Computed values

Within hybrid DFT (HSE06), a V_O–2F complex near the a-SiO2/a-InGaZnO4 interface in model 2 (distance from interface 2 into the amorphous SiO2: 0.5 Å) (remark: one site in one model; includes a wider rearrangement of the stack; not checked against measurements) is found to have an E_bind (>0 if bound) with respect to 2 separate F_i at 5.4 Å inside a-SiO2, EF at the a-InGaZnO4 valence-band maximum of 2.16 eV, an E_bind (>0 if bound) with respect to 2 separate F_i at 5.4 Å inside a-SiO2, EF at the a-InGaZnO4 mid-gap of 4.79 eV and a binding energy relative to 2 separated F interstitials 5.4 Å deep in amorphous SiO2 (positive for binding), with the Fermi level at the a-InGaZnO4 CBM of 6.15 eV.